r2SCAN predicts that the Zn–vacancy complex (Zn_Ga–V_As) in ZB GaAs (charge 0, atom: As with 1 Zn at 2.38 Å and 3 Ga at 2.43 to 2.45 Å, 2.4 Å from the defect) (remark: the vacancy's electrons may be shared out unevenly) has a Bader charge of As (ground state) of -0.69 e and a change in the Bader charge of As (from the perfect crystal) of -0.02 e.